(0001)-oriented beta-Si₃N₄ with surface concentrations of 6.0 NH₂/nm2 and 6.0 NH/nm2, reaction N-H* + SiH2(NHtBu)2 → N-SiH(NHtBu)2* + H2 (first ligand exchange), periodic cell with a 1.50 nm² cross section
functional: HSE06-D3(BJ)//r2SCAN+rVV10
lowest unoccupied level of the slab (after the step, with any gaseous product gone, relative to vacuum): -0.88 eV

hydrogen transfer from adsorbed Ta(NH₂)Br to the N-terminated ε-TaN(101̄1) surface to form adsorbed Ta(NH)Br
functional: harmonic transition-state theory on rev-vdW-DF2
remark: this method missed its lab check on barriers
log10 of the forward rate constant in s⁻¹ (200 °C): 5.6
log10 of the forward rate constant in s⁻¹ (300 °C): 6.9
log10 of the forward rate constant in s⁻¹ (400 °C): 7.8
log10 of the backward rate constant in s⁻¹ (300 °C, per site at unit coverages): -2.5

the gas-phase dissociative ionization e⁻ + SnMeCl → SnMe⁺ + Cl + 2 e⁻
functional: PBE0-D3(BJ)//ωB97X-D3(BJ)
remark: not checked against measurements
thermochemical threshold energy at 0 K: 10.76 eV

pseudomorphic Re film on Rh(100)
functional: r2SCAN+rVV10
biaxial misfit strain (positive if stretched) (against fcc (100) at the same volume per atom): -2.4 %

amorphous SiO₂ sandwiched between W(110) electrodes with 1.8 additional O atoms/nm², model's 3 W atoms bonded to nine W and one O in the electrode in a stack
functional: PBEsol on r2SCAN geometries
remark: atoms' shifts narrowly missed their lab check; one small model of the interface; the stack has a lower, rebuilt form
mean initial-state W 4f binding-energy shift (relative to the mean line inside the electrode): 0.30 eV
lowest initial-state W 4f binding-energy shift (relative to the mean line inside the electrode): 0.06 eV
highest initial-state W 4f binding-energy shift (relative to the mean line inside the electrode): 0.54 eV

amorphous oxide of In and Zn in the atomic ratio 1:1, O atom (bonded to 1 In and 2 Zn at 1.90 to 2.11 Å), quenched, defect-free, sample ID 3
functional: HSE06 on r2SCAN geometries
remark: such values missed their lab check; a learned potential made the glass
quadrupole coupling C_Q of ¹⁷O: 2.26 MHz

Si₀.₅Ge₀.₅(001)-(2×1) at the Si in-plane lattice parameter (ε = −2.0%), otherwise clean, reaction BCl2* → BCl* + Cl* (decomposition of an adsorbed fragment; the group's Cl moves to a surface Si atom that is two bonds from its site, and its B atom bonds to a surface Ge atom that is two bonds from its site) at the two atoms of one dimer (Si-BCl2 and Si-Cl), 2.36 nm² slab cell
functional: rev-vdW-DF2//r2SCAN+rVV10
remark: not checked against measurements; one random arrangement of the alloy
reaction energy (to the product, at the best site found): -0.01 eV

aqueous Si etch reaction in which water assisted by the F⁻ ion splits the Si-Si bond of the model cluster Si(OH)₃-SiH₃, 1 M etchant, 3 more waters treated explicitly, associative channel
functional: ωB97M-V/SMD//B3LYP-D4
remark: this method missed its lab check
gas-phase electronic part of the Gibbs energy barrier at 25 °C: -75.9 kJ/mol
continuum solvation part of the Gibbs energy barrier at 25 °C: 87.8 kJ/mol
zero-point part of the Gibbs energy barrier at 25 °C: 4.6 kJ/mol
thermal enthalpy part of the Gibbs energy barrier at 25 °C: -2.6 kJ/mol
entropic (-TΔS) part of the Gibbs energy barrier at 25 °C: 58.0 kJ/mol

gas-phase reaction LaCl2(NH2) → LaCl2 + NH2
functional: PBE0-D3(BJ)
La-N distance to the leaving ligand in the reactant: 2.211 Å
total Wiberg-Mayer bond order to the leaving ligand: 1.17
relaxed force constant of the bond that breaks: 223 N/m
Bader charge on the leaving ligand in the reactant: -0.62 e
electronic dissociation energy to unrelaxed fragments: 422 kJ/mol

regular Si-O bond near the a-SiO₂/a-InGaZnO₄ interface, 0.1 Å into the amorphous InGaZnO4 from interface 2, total charge 0, reaction: Si-O + H2O → Si-OH + H-O
functional: RPBE
remark: one path at one site in one model; not checked against measurements
forward barrier: 1.30 eV

TiSi₂ (No. 70), isolated 1.7 nm thick (001) slab, thickness of 8 atomic layers, top surface covered by an ordered layer of adsorbed hydrogen at 5.1 atoms nm⁻², lattice parameters ordered a < b < c
functional: r2SCAN meta-GGA
density of states at the Fermi level (per atom of the conductor): 0.370 states/(eV atom)

Ge2Si≡Si• center near the interface of HfO₂/SiO₂ with Si₀.₇₅Ge₀.₂₅(001) coherently strained to Si, 0.6 Å into the Si0.75Ge0.25 from interface 4, the lower (001) face of Si0.75Ge0.25 against SiO2, total charge 0, reaction: Si-H + NH3 → Si-NH2 + H2
functional: r2SCAN meta-GGA
remark: one path at one site in one model; the bonds that change differ from those named; an end point may not be fully relaxed; the path dips below its end; not checked against measurements
reaction energy (final less initial state): 0.14 eV

Br in place of one W atom 2.2 Å below the W(110) surface
functional: r2SCAN+rVV10 on rescaled rev-vdW-DF2 geometries
remark: the same calculation in rev-vdW-DF2 missed its lab check on pure metals
substitution energy (Br taken from gaseous HBr minus ½ H2, W returned to solid W): 5.43 eV
segregation energy (from the like site 4.4 Å deep, negative if this site is favored): -0.04 eV

tetragonal SrTiO₃, vacant Ti site, charge -1, spin 1/2, about C1 symmetry, nucleus: O with 1 Ti at 1.76 Å and 4 Sr at 2.58 to 2.71 Å, 3.47 Å from the atom with the most spin
functional: PBEsol on HSE06 geometries
remark: this charge is never the stable one; the state is in doubt; some of the distortion may be the host's own
isotropic ¹⁷O hyperfine coupling a: -5.57 MHz
axial ¹⁷O hyperfine coupling b (A∥ = a + 2b): -2.91 MHz
quadrupole coupling eQVzz/h of ¹⁷O: 2.18 MHz
net spin on the atom (in its Voronoi cell): 0.018 electrons

amorphous multicomponent oxide with In, Ga and Zn cations in a mole ratio of 2:3:1, 24 In atoms, quenched, defect-free, sample ID 2
functional: r2SCAN meta-GGA
remark: such values missed their lab check, which had only other elements; a learned potential made the glass
mean size of the quadrupole coupling C_Q of ¹¹⁵In (over all): 191 MHz
mean size of the quadrupole coupling C_Q of ¹¹⁵In (over the 9 bonded to 5 O): 190 MHz
mean size of the quadrupole coupling C_Q of ¹¹⁵In (over the 14 bonded to 6 O): 191 MHz

Al dopant in an asymmetrical Σ9 [11̄0] (111)/(1̄1̄5) tilt grain boundary of FCC Cu, substitutional at a Cu site 1.4 Å from the GB plane, one solute per 1.00 nm²
functional: r2SCAN meta-GGA
remark: this method missed its lab check
segregation energy from a substitutional site in bulk Cu (negative if bound): -0.04 eV

rocksalt ZrN (No. 225), orientation-averaged, single crystal, diffuse surface scattering (p = 0)
functional: r2SCAN with spin–orbit coupling + a Boltzmann size-effect model
remark: not checked against measurements; its bulk resistivity comes from a calculation that missed its lab check; the phonons aren't converged
square-wire resistivity at 295 K (5 nm wide): 27.3 μΩ cm
square-wire resistivity at 295 K (10 nm wide): 20.4 μΩ cm
square-wire resistivity at 295 K (20 nm wide): 17.2 μΩ cm
square-wire resistivity at 295 K (50 nm wide): 15.4 μΩ cm

the reaction CHCHC* → CCHC* + H* on Co(0001)
functional: rev-vdW-DF2
remark: not checked against measurements
reaction energy (each species adsorbed separately): 0.10 eV

gaseous InMe2(OPh), name: dimethyl(phenoxo)indium
functional: ωB97M-V without VV10//ωB97X-D3(BJ)
remark: not checked against measurements
mean static electronic polarizability: 20.3 Å³

dissociative ionization of gaseous BeH₂ into BeH + H⁺ + 2 e⁻ by electron impact
functional: CCSD(T)//ωB97X-D3(BJ)
remark: not checked against measurements
thermochemical threshold energy at 0 K: 17.59 eV

a shorted capacitor of tetragonal (P4mm) BaTiO3 (001) between Al(001) electrodes, 17 cation planes thick, ending in BaO, fcc Al strained to fit the film, abrupt single-domain model
functional: TASK on r2SCAN+rVV10 geometries
remark: the same calculation in r2SCAN+rVV10 missed its lab check; an electrode reconstructed; sensitive to spin; carriers spilled into the film in r2SCAN+rVV10, so barriers and fields reflect a pinned band edge, not the interface; rough, as the potential in the film isn't linear; includes any change in the interface's bonding
change in the electron barrier on polarization switching (pointing away from the electrode minus toward it): 0.03 eV

amorphous In-Ga-Zn oxide (In:Ga:Zn = 3:1:2), In atom (bonded to 6 O at 2.14 to 2.39 Å), defect-free, quenched sample 6
functional: r2SCAN meta-GGA
remark: such values missed their lab check, which had only other elements; a learned potential made the glass
quadrupole coupling C_Q of ¹¹⁵In: 177 MHz
field-gradient asymmetry η: 0.81

reaction Ti(N(CH3)2)2(NH2)Cl* → Ti(N(CH3)2)2(HCl)(NH)* on N/Ti-terminated TiN(100)
functional: optB88-vdW//rev-vdW-DF2
remark: this method puts whole depositions too far uphill
reaction energy (each species adsorbed separately): 2.53 eV

a-Ga-Zn-O (Ga:Zn = 1:5) containing an O_i defect, at a site where it rests at charge 0 as a peroxide ion, with O bonded to Zn at 1.93 Å, Zn at 1.95 Å, and O bonded to Zn at 1.95 Å, Ga at 1.98 Å, Fermi level at the conduction band minimum, against ½O2
functional: r2SCAN meta-GGA
remark: a learned potential made the glass; not checked against measurements, and a related check on crystals missed; a single hole may be bound too weakly; one site in one model
formation energy (charge -1): -0.06 eV